Zr2Cu3LiO6 (C2/m, #12) | DD-RSH-CAM with spin-orbit coupling | computed bandgap: 4.48 eV
BS (C2/m) | rev-vdW-DF2 | computed bandgap: 2.43 eV; vs measured: BS (rhombohedral (r-BS), R-3m): optical gap = 3.1 eV (powder, absorption onset at 400 nm, p-type, UV-vis absorption)